| compound | space group | method | remark | result |
|---|---|---|---|---|
| RbCdIrBr4Cl2 | C2 | DFT-PBEsol | - | hole conductivity effective mass (directional harmonic mean) 2.145 m_e; G_VRH 6.09 GPa; E_VRH 16.21 GPa; frequency of the highest optical mode at Γ in the computed cell 319.7 cm⁻¹; E_mix (ref. RbCdIrCl6 and RbCdIrBr6, both P312) -0.909 meV per atom; Voigt-Reuss-Hill Poisson ratio ν_VRH 0.332 |
| ZnB2GeO6 | R-3 | r²SCAN+rVV10 | doubtful | hole conductivity effective mass (directional harmonic mean) 1.922 m_e |
| MgHgSi2Sb4 | I-4 | DFT-PBEsol | doubtful: the gap is so narrow that the bands may be inverted | hole conductivity effective mass (directional harmonic mean) 0.062 m_e |
| H2InIBr4 | P1 | r²SCAN+D3(BJ) | doubtful | hole conductivity effective mass (directional harmonic mean) 1.799 m_e |
| CaPb3F8 | Pm-3m | DFT-r2SCAN | doubtful | hole conductivity effective mass (directional harmonic mean) 2.465 m_e |
| BaPb3Se4 | Cmmm | DFT-r2SCAN | doubtful | hole conductivity effective mass (directional harmonic mean) 0.175 m_e |
| ZnSiO3 | Amm2 | vdW-DF-cx | doubtful | hole conductivity effective mass (directional harmonic mean) 1.721 m_e |
| InAl4PSb4 | I-4 | optB86b-vdW | - | hole conductivity effective mass (directional harmonic mean) 0.193 m_e |
| cubic K2GeF6 | - | GLLB-SC | doubtful | hole conductivity effective mass (directional harmonic mean) 4.890 m_e |
| MgZn4S4Se | R3m | DFT-PBEsol | - | hole conductivity effective mass (directional harmonic mean) 0.403 m_e |
| Cu2AlBSe4 | I-4 | DFT (LDA) | - | hole conductivity effective mass (directional harmonic mean) 0.392 m_e |
| Mg2ZnSeTe2 | I-4m2 | DFT (LDA) | - | hole conductivity effective mass (directional harmonic mean) 0.315 m_e |
| AgGa3As2Te2 | P-4m2 | v2-sregTM | doubtful: the gap is so narrow that the bands may be inverted | hole conductivity effective mass (directional harmonic mean) 0.083 m_e |
| Tl3FBr2 | Immm | DFT (LDA) | - | hole conductivity effective mass (directional harmonic mean) 0.428 m_e |
| K3NaTe4O10 | Pm | DFT-r2SCAN | doubtful | hole conductivity effective mass (directional harmonic mean) 2.687 m_e |
| Rb2P5N | Fmmm | DFT-PBEsol | doubtful | hole conductivity effective mass (directional harmonic mean) 0.330 m_e |
| Ta3NbNi4Ga4 | P-43m | DFT-r2SCAN | - | hole conductivity effective mass (directional harmonic mean) 0.229 m_e; frequency of the highest optical mode at Γ in the computed cell 284.3 cm⁻¹; E_mix (ref. TaNiGa and NbNiGa, both F-43m) -0.166 meV per atom |
| K4STe | R-3m | DFT-r2SCAN | doubtful: two programs disagree under PBEsol | hole conductivity effective mass (directional harmonic mean) 2.118 m_e |
| YAgSSe | R-3m | DFT-PBEsol | - | hole conductivity effective mass (directional harmonic mean) 0.908 m_e; G_VRH 19.19 GPa; E_VRH 52.78 GPa; total energy with respect to the P21 structure 36.67 meV per atom; Voigt-Reuss-Hill Poisson ratio ν_VRH 0.376 |
| BaCaHf2O6 | Imm2 | r²SCAN+D3(BJ)-ATM | doubtful | hole conductivity effective mass (directional harmonic mean) 0.954 m_e |
| Mg2Zn3Se3S2 | Cm | DFT-PBEsol | - | hole conductivity effective mass (directional harmonic mean) 0.385 m_e; G_VRH 23.07 GPa; E_VRH 61.51 GPa; frequency of the highest optical mode at Γ in the computed cell 349.4 cm⁻¹; Voigt-Reuss-Hill Poisson ratio ν_VRH 0.333; longitudinal sound velocity vl (polycrystalline) 4.776 km/s |
| AuReO4 | I-4 | DFT-r2SCAN | doubtful: it relaxed to a cell whose proportions differ from the given one's by over 8% | hole conductivity effective mass (directional harmonic mean) 1.598 m_e |
| BiSb3Se4Te2 | R3m | rVV10 | doubtful: the gap is so narrow that the bands may be inverted | hole conductivity effective mass (directional harmonic mean) 0.133 m_e |
| Cs2BaH4 | I4/mmm | DFT-r2SCAN | - | hole conductivity effective mass (directional harmonic mean) 1.272 m_e |